Task: estimate the AM05 result for a MgNiO3(100) slab (Pnma) (thickness t = 5.1 Å).
Answer: electron affinity χ 5.45 eV

Q: What does DFT-PBEsol give for an ordered In0.25Ga0.25Al0.5P(100) slab (I-42m) (thickness t = 13.9 Å)?
A: The electron affinity χ is 4.17 eV.